Q: What does r2SCAN give for W2RhPt6 [C2/m]?
A: The states at Fermi level with spin-orbit coupling is 0.81 per eV per atom and the cohesive energy with spin-orbit coupling is 5.89 eV/atom.